DFT results

Al2 C7 N2 Si7 (#31) / Boltzmann equation in r2SCAN / r2SCAN BTE mode-averaged phonon linewidth normalized by frequency at room temperature 0.15 % / κ_l,avg (300 K, phonon BTE, r2SCAN) 268.99 W/mK / average lattice thermal conductivity at room temperature for a grain size of 20 nm (r2SCAN) 29.71 W/mK